crystal & symmetry & functional & remark & direct optical absorption onset E_onset at 1 μm⁻¹ [eV] & calculated absorption edge offset above Eg [eV] & direct optical absorption onset E_onset at 10 μm⁻¹ [eV] & direct optical absorption coefficient α at λ = 589 nm [per μm] & ideal PCE at 0.5 μm absorber thickness (direct transitions only) [%] \\
\hline
Fe1 Hf1 O12 S3 & Cc & r2SCAN+U shifted to the HSE06 gap & - & 3.92 & 0.06 & 6.37 & 0.00 & 0.1 \\
Fe4 Ga1 O12 Y3 & I-42d & r2SCAN+U shifted to the HSE06 gap & - & 4.06 & 0.41 & 4.22 & 0.00 & 0.0 \\
MnP3O9 & P-1 & r2SCAN+U shifted to the HSE06 gap & - & 3.51 & 0.03 & 3.55 & 0.00 & 1.2 \\
C6PF15 & R-3 & r2SCAN+rVV10 shifted to the HSE06 gap & - & 6.56 & 0.27 & 6.59 & 0.00 & 0.0 \\
MgMnCm2O6 & P21/c & r2SCAN+U shifted to the HSE06 gap & - & 3.90 & 0.07 & 4.08 & 0.00 & 0.1 \\
Mg1 Mo1 O4 Sc1 & Imma & r2SCAN+U shifted to the HSE06 gap & - & 3.28 & 0.15 & 3.63 & 0.00 & 2.2 \\
Br4 Li1 Pb1 Rb1 & P21/m & r2SCAN shifted to the HSE06 gap with spin–orbit coupling & - & 3.70 & 0.05 & 3.75 & 0.00 & 0.5 \\
Bi1 Br6 Pb1 Rb1 & P-31c & r2SCAN+rVV10 shifted to the HSE06 gap & - & 4.06 & 0.21 & 4.38 & 0.00 & 0.0 \\
Ba1 Ca1 Cd1 Cl6 & P-31c & r2SCAN+rVV10 shifted to the HSE06 gap & - & 6.05 & 0.13 & 6.33 & 0.00 & 0.0 \\
Ce1 Cl6 Mg1 Tl1 & P-31c & r2SCAN+U shifted to the HSE06 gap & - & 6.22 & 1.40 & 7.87 & 0.00 & 0.0 \\
Cl6 Na2 Sr1 V1 & R3 & r2SCAN+U+rVV10 shifted to the HSE06 gap & - & 4.52 & 0.08 & 6.93 & 0.00 & 0.0 \\
Al3 Nd1 O7 Sr1 & Cmm2 & r2SCAN shifted to the HSE06 gap & 4f levels left out & 6.26 & 0.29 & 7.04 & 0.00 & 0.0 \\
LiVF4 & P21/c & r2SCAN+U shifted to the HSE06 gap & - & 3.65 & 0.06 & 6.84 & 0.00 & 0.8 \\
CsMg2P3O10 & Pbcn & r2SCAN shifted to the HSE06 gap & - & 7.96 & 1.12 & 8.90 & 0.00 & 0.0 \\
Br4 Gd1 H2 Sc1 & P-6m2 & r2SCAN+rVV10 shifted to the HSE06 gap & - & 3.72 & 0.00 & 3.73 & 0.00 & 0.5 \\
F4 N2 Sn1 & P-1 & r2SCAN+rVV10 shifted to the HSE06 gap & - & 6.52 & 0.50 & 7.44 & 0.00 & 0.0 \\
Cs2PoF6 & P-3m1 & r2SCAN shifted to the HSE06 gap & - & 6.09 & 0.07 & 6.17 & 0.00 & 0.0 \\
Al3 Cl12 Tb1 & P3112 & r2SCAN+rVV10 shifted to the HSE06 gap & 4f levels left out & 5.69 & 0.04 & 7.18 & 0.00 & 0.0 \\
Bi2 O5 Si1 & Pnma & r2SCAN shifted to the HSE06 gap & - & 4.34 & 0.57 & 4.65 & 0.00 & 0.0 \\
CsGeAsCl6 & P312 & r2SCAN+rVV10 shifted to the HSE06 gap & - & 4.00 & 0.14 & 4.07 & 0.00 & 0.0 \\
SrMoO3(HAsO4)·H2O & C2/c & r2SCAN shifted to the HSE06 gap & - & 5.07 & 0.30 & 5.25 & 0.00 & 0.0 \\
C20H12CuN2O4 & C2/c & r2SCAN+rVV10 shifted to the HSE06 gap & - & 3.78 & 0.34 & 4.52 & 0.00 & 0.3 \\
Li2GeO3 & C2/m & r2SCAN shifted to the HSE06 gap & - & 6.64 & 0.22 & 7.01 & 0.00 & 0.0 \\
TeO2 & Ima2 & r2SCAN shifted to the HSE06 gap & - & 4.03 & 0.10 & 4.04 & 0.00 & 0.0 \\
Na2Si2O5 & Pna21 & r2SCAN shifted to the HSE06 gap & - & 6.51 & 0.14 & 8.06 & 0.00 & 0.0 \\
Ca2ZnGe2O7 & P-421m & r2SCAN shifted to the HSE06 gap & - & 4.94 & 0.03 & 5.96 & 0.00 & 0.0 \\
C12H19O4P & P21 & r2SCAN+rVV10 shifted to the HSE06 gap & - & 5.54 & 0.02 & 5.55 & 0.00 & 0.0 \\
K2 O12 Ti1 W3 & R-3m & r2SCAN shifted to the HSE06 gap & - & 4.12 & 0.22 & 4.59 & 0.00 & 0.0 \\
Cs2 Cu1 F6 Li1 & P-3m1 & r2SCAN shifted to the HSE06 gap & - & 4.50 & 0.27 & 4.64 & 0.00 & 0.0 \\
C6H10CdCl4N2 & P21/c & r2SCAN+rVV10 shifted to the HSE06 gap & - & 5.27 & 0.35 & 5.53 & 0.00 & 0.0 \\
Bi1 F6 Mn1 Tl1 & P-31c & r2SCAN+U shifted to the HSE06 gap & - & 4.89 & 0.17 & 5.02 & 0.00 & 0.0 \\
C16H20FNO2 & P1 & r2SCAN+rVV10 shifted to the HSE06 gap & - & 5.41 & 0.05 & 5.95 & 0.00 & 0.0 \\